DFT results

Task: estimate the r²SCAN result for monoclinic Sr2HgPBi in P2_1/m (remark: doubtful: the gap is so narrow that the bands may be crossed or inverted).
Answer: calculated band gap 0.04 eV

Task: estimate the SevenNet-0 (machine-learned potential) result for tetragonal Ru7Pt in P4/mmm.
Answer: wavenumber of the lowest-lying optical phonon at the Brillouin zone centre (negative if imaginary) -130.8 1/cm

Q: What does rVV10 give for monoclinic C6H18BGaO in P2_1/c (P = 0.5 GPa)?
A: The CBM effective mass is 0.88 m0.

Task: estimate the GGA-PBEsol result for monoclinic YAu3As2 in C2/m.
Answer: volume 20.0 A^3/atom

Task: estimate the HSE result for tetragonal ZrTiNi2Ge4 in P4mm.
Answer: mean density of states in a window of roughly ±0.2 eV centred on E_F 0.417 states/eV per atom

Q: What does GGA-PBEsol give for CoNi4Cu3 in P3m1 (on the lattice of CoAg4Cu3)?
A: The magnetic moment is 0.47 μB/atom.

Task: estimate the r²SCAN result for trigonal Pb7Bi2 in P-31m (ε_biax = -0.8% in the (0001) plane).
Answer: volume 31.1 A^3/atom

Q: What does GGA-PBEsol give for Ni4SnSb in P4mm?
A: The calculated band gap is 0.00 eV.

Q: What does LDA give for monoclinic Tl2BiO5 in C2/c (ε_[100] = -2.25%, uniaxial)?
A: The mean density of states in a window of roughly ±0.4 eV centred on E_F is 0.209 states/eV per atom.

Q: What does GGA-PBEsol give for orthorhombic disilver trioxide in Fdd2 (ε_biax = -1% in the (100) plane)?
A: The CBM effective mass is 0.91 m0.

Task: estimate the r²SCAN result for monoclinic Pb7STe6 in C2/m (remark: doubtful).
Answer: CBM effective mass 0.22 m0

Task: estimate the r²SCAN result for MnFeCo2Pd6 in P21/m (on the lattice of MnFeCo2Ni6).
Answer: magnetic moment 1.24 μB/atom

Task: estimate the SevenNet-l3i5 (machine-learned potential) result for cubic CaMgYTaO6 in F-43m.
Answer: wavenumber of the lowest-lying optical phonon at the Brillouin zone centre (negative if imaginary) -287.8 1/cm

Task: estimate the r²SCAN result for trigonal TiPt2Si6 in P-3m1.
Answer: E_form -0.35 eV per atom

Q: What does r²SCAN give for tetragonal Pd7In in I4/mmm (ε_[001] = -1.5%, uniaxial)?
A: The volume is 15.5 A^3/atom.

Q: What does r2SCAN+D3(BJ) give for monoclinic VPtSe3Te in Cm (ε_biax = +1% in the (100) plane)?
A: The volume is 22.3 A^3/atom.

Task: estimate the vdW-DF2 result for cubic Sc3Sn in Pm-3m.
Answer: bulk modulus B_0 61 GPa

Task: estimate the PBEsol+DMFT result for Co2Pt in P-3m1 (+1% biaxial strain in the (0001) plane).
Answer: calculated band gap 0.00 eV

Q: What does r²SCAN give for tetragonal Ba2LiAg3In4 in P-4m2?
A: The E_form is -0.36 eV per atom.

Q: What does MS2 give for a sheet of HfZrTi2Se8 (-0.5% uniaxial strain in its plane, at right angles to a shortest lattice vector) (remark: doubtful: the gap is so narrow that the bands may be crossed or inverted)?
A: The calculated lowest direct bandgap is 0.143 eV.

Q: What does vdW-DF give for Mg2HgS2Te in Imm2?
A: The calculated band gap is 1.26 eV.

Q: What does r2SCAN+D3(BJ) give for monoclinic C2H4O2SSe in Pc (P = 4.5 GPa)?
A: The CBM effective mass is 0.83 m0.

Task: estimate the LDA result for VNbO4 in Cmm2 (spins parallel).
Answer: magnetic moment 0.29 μB/atom

Task: estimate the MS-PBEl result for trigonal Pt7Ni2 in P-31m (↑↓↑↓ spin stacking of (11-20) planes).
Answer: mean density of states in a window of roughly ±0.4 eV centred on E_F 0.886 states/eV per atom and maximum spin magnetic moment on a single atom 1.203 Bohr magnetons

Task: estimate the PBEsol+DMFT result for V3As2 in P4/m.
Answer: maximum PM-phase persistent d-shell moment 1.151 Bohr magnetons, maximum short-time (τ = 0) d-shell moment 2.173 Bohr magnetons and ratio of the quasiparticle effective mass to the band mass 1.757

Q: What does LDA (VWN) give for monoclinic Au3Ni4 in C2/m (NM calculation) (remark: doubtful: it includes the strain energy of another functional's geometry)?
A: The ΔE relative to the ferromagnetic (FM) start is -8.28 meV per Ni atom.

Task: estimate the r²SCAN result for orthorhombic NiAg5 in Cmmm (using the PdAg5 cell parameters).
Answer: mean nearest-neighbour distance 2.819 Å and average nearest-neighbor distance at the 12-coordinate Ni site 2.847 Å

Q: What does GGA-PBEsol give for Ta3ZnN in Cmcm?
A: The volume is 14.0 A^3/atom.

Q: What does SevenNet-l3i5 (machine-learned potential) give for LaFeSi2 in Cmcm?
A: The E_form is -0.68 eV per atom.

Q: What does LDA give for HfWMn4 in F-43m (remark: doubtful: the average over energy may be far from the value at the Fermi level itself, and can even change the other way)?
A: The mean density of states in a window of roughly ±0.2 eV centred on E_F is 1.615 states/eV per atom.

Q: What does SevenNet-l3i5 (machine-learned potential) give for orthorhombic YAuOSe in Cmme?
A: The E_form is -1.90 eV per atom.

Q: What does r²SCAN give for trigonal RbCrVCl6 in P-31m?
A: The E_form is -1.72 eV per atom.